HSE06 on r2SCAN geometries predicts that a Ga atom (bonded to 4 O; 3.61 Å from the defect) at an O vacancy holding one H (charge +1; as H on metal; the missing O was bonded to 3 Ga; nearest metals Ga at 2.0 Å, Ga at 2.2 Å, Ga at 2.7 Å, Ga at 3.0 Å and Ga at 3.3 Å) in amorphous In-Ga oxide (In:Ga = 1:5) (remark: such values missed their lab check; a learned potential made the glass; includes a lasting rearrangement of the glass) has a quadrupole interaction constant C_Q of the ⁷¹Ga nucleus of 19.4 MHz.
RPBE//r2SCAN+rVV10 gives the reaction HfCl4 → HfCl3* + Cl* (dissociative adsorption) on clean buckled-dimer Si(100)-p(2×2) (cell cross-section 1.18 nm² parallel to the surface) (remark: not checked against measurements) a reaction energy from separated reactants to product of -0.63 eV and a reaction energy ΔE, separated reactants → product, at the most favorable site found of -0.49 eV.
rev-vdW-DF2 predicts that a layer of atomically adsorbed zirconium on the Si termination of ZrSi2(021) (axis convention c < a < b) (0.92 nm² of surface per periodic cell) (remark: at best metastable in rev-vdW-DF2; lies above a mixture of thinner and denser layers in rev-vdW-DF2) has a work function at an adsorbate density of 2.2 nm⁻² of 3.65 eV and an average net Bader charge on each adsorbate at 2.2 nm^-2 of 0.95 e.
HISS predicts that a-Ga-Zn-O (Ga:Zn = 1:2) containing an O_i defect (peroxide-type site, coordination in charge state 0: O_a (Ga 1.89 Å, Zn 1.98 Å), O_b (Zn 1.96 Å, Zn 1.98 Å), Fermi level: CBM, reference: ½O2) (remark: a learned potential made the glass; not checked against measurements, and a related check on crystals missed; one site in one model) has an energy of formation for charge state 0 of 0.57 eV and an energy of formation for charge state -2 of -2.76 eV.
LAK on r2SCAN geometries gives a Zn atom (bonded to 5 O; to 4 O without the defect; 3.76 Å from the defect) at interstitial H (charge -1; as H on metal; nearest metals Ga at 1.6 Å, Zn at 1.9 Å, Zn at 2.6 Å, Ga at 2.7 Å and Ga at 3.1 Å) in amorphous In-Ga-Zn oxide (In:Ga:Zn = 1:3:6) (remark: such values missed their lab check; a learned potential made the glass; usually not the lowest form at this charge) a zinc-67 quadrupolar coupling C_Q of 24.0 MHz.
ωB97M-V//r2SCAN+rVV10 gives the reaction O-H* + Si2Cl6 → O-SiCl3* + SiHCl3 on methylated amorphous SiO2 as a model for SiOCH, with 2.8 Si–CH3 nm⁻² and 1.4 OH nm⁻² (cell footprint 1.45 nm²) (remark: r2SCAN+rVV10 missed its lab check on barriers; one patch of a glass that a learned potential made; the slab may have a lower form) an activation barrier relative to the adsorbed state of 1.59 eV and a transition-state energy relative to the separated reactants of 1.00 eV.
LAK with a full core hole on r2SCAN geometries predicts that an O atom (neighbours In at 2.05 Å (which has 5 O), In at 2.15 Å (5 O), In at 2.31 Å (6 O), In at 2.54 Å (6 O); 2.59 Å from the defect) at an O vacancy (charge +2; the missing O was bonded to 3 In and 1 Zn; nearest metals In at 2.4 Å, In at 2.5 Å, Zn at 2.7 Å, In at 2.9 Å and Zn at 3.1 Å) in amorphous InGaZnO_x (In/Ga/Zn molar ratio 5/1/6) (broadening = 1 eV, energy calibrated to expt. ZnO peak) (remark: not checked against measurements; a learned potential made the glass) has a cross section at the 1st of 4 maxima in the O K-edge NEXAFS spectrum of 0.39 Mb, an O K-edge XAS intensity at the top of peak 2 of 4 (as a cross section) of 0.80 Mb, an O K-edge XANES peak cross-section (peak 3 of 4) of 0.66 Mb and a σ_abs at the 4th of 4 O K-edge maxima of 0.61 Mb.
r2SCAN with HSE06 band edges predicts that gallium-site aluminum (Al_Ga) in wurtzite gallium nitride (space group #186) (μi = μi(pure element) for every species) (remark: not checked against measurements) has a midgap formation energy of -1.92 eV and a most stable charge state with the Fermi level at midgap of 0.00 e.
harmonic transition-state theory on r2SCAN+rVV10//rev-vdW-DF2 gives CCC(C)O* dissociation into CCO* and C2* on Mo(321) (remark: the same calculation in rev-vdW-DF2 missed its lab check on barriers) a log10 of the forward rate constant in s⁻¹ at 200 °C of 10.8, a log10 of the forward rate constant in s⁻¹ at 300 °C of 11.2, a log10 of the forward rate constant in s⁻¹ at 400 °C of 11.5 and a 300 °C reverse rate constant per site at unit coverages, log10(k/s⁻¹) of 5.2.
rev-vdW-DF2//r2SCAN+rVV10 predicts that the reaction O-H* + Ru(EtCp)(NC4H4) → O-Ru(EtCp)* + pyrrole (Ru(EtCp)(NC4H4) = (ethylcyclopentadienyl)(pyrrolyl)ruthenium) on TiN(111) covered by a complete O layer continuing the N sublattice, with H on one third of the O atoms (cell footprint 0.93 nm²) (remark: r2SCAN+rVV10 missed its lab check on barriers; a higher saddle may lie on the way; an unconfirmed saddle) has an activation barrier relative to the adsorbed state of 1.58 eV and a transition-state energy relative to the separated reactants of 0.35 eV.
r2SCAN+rVV10 gives the reaction ZrCl4 → ZrCl3* + Cl* (dissociative adsorption) on clean monoclinic HfO2(-111) (cell cross-section 1.31 nm² parallel to the surface) (remark: not checked against measurements) an E_ads of the unreacted molecule (negative = bound) of -3.48 eV and a reaction energy from separated reactants to product of -3.19 eV.
harmonic transition-state theory on r2SCAN+rVV10//rev-vdW-DF2 gives decomposition of adsorbed CCHC(C)CHCCHC to adsorbed CHCCHC(C)CHC and adsorbed atomic carbon on the Ru(10-11) surface (remark: the same calculation in rev-vdW-DF2 missed its lab check on barriers) a log10 of the forward rate constant in s⁻¹ at 200 °C of 1.2, a log10 of the forward rate constant in s⁻¹ at 300 °C of 3.3, a log10 of the forward rate constant in s⁻¹ at 400 °C of 4.8 and a 300 °C reverse rate constant per site at unit coverages, log10(k/s⁻¹) of -0.8.
HSE06 on r2SCAN geometries predicts that an O vacancy holding two H (charge +1; as two H on metals; the missing O was bonded to 2 In, 1 Ga and 1 Zn; nearest metals In at 2.1 Å, Zn at 2.2 Å, Ga at 2.3 Å, In at 2.7 Å and Zn at 3.1 Å) in InGaZnO4 in the amorphous state (remark: not checked against measurements; a learned potential made the glass; the structure isn't a minimum in HSE06; this form is never the stable one in HSE06) has an rms width of the whole ESR spectrum from In, Ga and H hyperfine coupling of 25.8 mT, a standard deviation of the full EPR spectrum due to In, Ga and H hyperfine splittings excluding the largest-contributing nucleus of 18.8 mT and a normalized participation ratio of the spin density (~170-atom cell) of 0.033.
PBEsol gives Ir on Si's site paired with one Si vacancy in IrSi (space group Pnma) (remark: not checked against measurements; the perfect crystal would probably distort at 0 K; the crystal distorts easily, so it may depend on the cell; may not be converged with the cell's size) a binding energy of the complex (> 0 is attractive) for Si vacancy and Ir on Si's site of 0.56 eV.
r2SCAN-D4//ωB97X-D3(BJ) predicts that the gas-phase dissociative electron attachment e⁻ + Et2S → CH3CH2SCH2 + CH3⁻ (parent molecule: diethyl sulfide) (remark: not checked against measurements) has an Eth (thermochemical, 0 K) of 3.20 eV.
r2SCAN+rVV10 predicts that (CH)_Se in free-standing monolayer 2H-WSe2 (remark: a shallow level, mostly set by the cell's size; depends on the cell's size; such values missed their lab check) has a (0/−) acceptor level above the valence band of 0.43 eV, a (0/−) acceptor level below the conduction band of 1.27 eV and an absolute (0/-1) transition level (vacuum level = 0) of -4.91 eV.
rev-vdW-DF2//r2SCAN+rVV10 gives the reaction HfCp2Cl2 → Hf(C5H5)2Cl* + Cl* (HfCp2Cl2 = dichlorobis(cyclopentadienyl)hafnium) at a full inhibitor layer of acetic acid (bound by AcOH → C2H3O2* + ½ H2; 7.4 per nm²), less one molecule per cell, on bare W(110) (1.48 nm² cell) (remark: not checked against measurements; from a constrained structure, not a true saddle; the inhibitors move aside, over an unknown barrier) a transition-state energy relative to the separated reactants of 1.65 eV.
LAK on r2SCAN geometries gives a Ga atom (neighbours O at 1.83, 1.84 and 1.88 Å; nearest metal Ga at 3.16 Å; 1.89 Å from the defect) with the most spin in its sphere at an O vacancy (charge +1; the missing O was bonded to 2 In, 1 Ga and 1 Zn; nearest metals Ga at 1.9 Å, In at 2.4 Å, In at 2.5 Å, Zn at 2.5 Å and In at 3.6 Å) in amorphous InGaZnO_x (In/Ga/Zn molar ratio 3/1/1) (remark: not checked against measurements; a learned potential made the glass; it may ionize in a larger cell; the isotropic part lacks core polarization; this form is never the stable one in HSE06) an isotropic hyperfine coupling a_iso of gallium-69 of 1627 MHz, a principal value of A(⁶⁹Ga) with the smallest magnitude of 1572 MHz, a ⁶⁹Ga hyperfine principal value (intermediate in magnitude) of 1574 MHz and a ⁶⁹Ga hyperfine coupling Azz (largest-magnitude principal value) of 1734 MHz.
HSE06 on r2SCAN+rVV10 geometries predicts that a stack of MoS2, WS2 and WS2 (bottom to top) in AbA BcB CaC stacking (sites lettered from the bottom, anions in capitals, strained to a common lattice) (remark: not checked against measurements) has a theoretical bandgap energy of 1.38 eV.
optB88-vdW//r2SCAN+rVV10 predicts that the reaction [C5H7O2]* + MoCl5 → Cl* + [C5H7O2]MoCl4* at a full inhibitor layer of acetylacetone (enol) (bound by Hacac + OH* → C5H7O2* + H2O; 2.8 per nm²), less one molecule per cell, on native oxide of Co metal (wurtzite CoO(0001) model, 5.7 bridging OH groups per nm²) (cell footprint 1.40 nm²) (remark: not checked against measurements; in the adsorbed product the ligand only bridges to the surface; its electronic state is in doubt; other bonds change too; this method nearly closes the oxide's gap) has a reaction energy from the separated reactants to the adsorbed products of -3.19 eV.
ωB97X-D3(BJ) gives gaseous Ga(OAc)3 (name: tris(acetato)gallium) a Hirshfeld partial charge on gallium of 0.58 e and a Hirshfeld charge on each acetato ligand of -0.19 e.
HSE06 on r2SCAN geometries gives an H atom (of a hydroxyl; nearest O at 0.974 and 2.11 Å; its O has Zn at 2.08 Å (which has 4 O), Zn at 2.09 Å (4 O), In at 2.32 Å (5 O)) at an O vacancy holding two H (charge +2; as one H on metal and a hydroxyl; the missing O was bonded to 3 In and 1 Zn; nearest metals Zn at 2.1 Å, In at 2.1 Å, In at 2.2 Å, In at 2.7 Å and Zn at 2.8 Å) in a-In-Zn-O (cation ratio In:Zn = 1:3) (remark: such values missed their lab check, which had only other elements; a learned potential made the glass) a ²H quadrupolar coupling constant (C_Q) of 0.268 MHz and a quadrupolar asymmetry parameter ηQ of 0.05.
RPBE//rev-vdW-DF2 gives the (11-20) surface of VSi2 (space group P6222) (outer planes as cut: VSi2/V2Si2/Si2/VSi2 at depths of 0.0/1.1/1.2/2.3 Å) (remark: not checked against measurements) a WF of 4.23 eV. In the lab, VSi2 (P6222) shows a work function of 3.2 eV (298 K).
PBEsol on r2SCAN geometries predicts that the coherent twin boundary on (112) in Nb (space group Im-3m) (after sliding sideways from the ideal structure, under 2% compressive biaxial strain in the plane) (remark: not checked against measurements) has a planar fault energy of 282 mJ/m².